Crystal & Space group & System & Theory & Remark & Result \\
\hline
orthorhombic titanium disilicide & Fddd & substitutional B (B_Ti) in the off-centre configuration, lattice parameters ordered a < b < c & r²SCAN + defect scattering theory & not checked against measurements; another form has nearly the same energy & isotropic average of the dilute-limit defect resistivity per at.% 25.4 μΩ cm per at.%; dρ_0,a/dc (c → 0) 23.4 μΩ cm per at.%; Δρ0,b/c in the dilute limit 22.6 μΩ cm per at.%; c-axis residual resistivity per atomic percent in the dilute limit 30.1 μΩ cm per at.% \\
PtCl(CO)(ads) → Pt(CO)(ads) + Cl(ads) on Si-terminated PtSi(011) (axes b < a < c) & - & - & harmonic transition-state theory on optB88-vdW//rev-vdW-DF2 & the same calculation in rev-vdW-DF2 missed its lab check on barriers & log10 of the forward rate constant in s⁻¹ at 200 °C 11.8; log10 of the forward rate constant in s⁻¹ at 300 °C 11.9; log10 of the forward rate constant in s⁻¹ at 400 °C 11.9; log10 of the reverse rate constant in s⁻¹ at 300 °C, per site at unit coverages 5.4 \\